Calculated properties

HSE06 gives the (110) surface of Mn3Co5Ni2 (P4/mmm) (6.9 Å film) (remark: not the ground state) a computed band gap of 0.00 eV.
LDA predicts that Al6RhIr (C2/m) has a computed band gap of 0.00 eV.